one O2 molecule on a freestanding single h-BN layer with a 10-atom fused double-ring pore whose 8 rim atoms are each mono-H-terminated (the relaxed defect's two sides differ, and one is called the upper, chemisorbed) was studied in r²SCAN+rVV10 (remark: bonds of the sheet break open; the molecule pulls one of the sheet's atoms from its place; one such state, which may not be the lowest), where its O–O separation within the guest molecule equals 1.455 angstrom, its largest atomic shift in the 2D host lattice equals 2.06 angstrom and its M_tot (spin) equals 0.00 Bohr magnetons.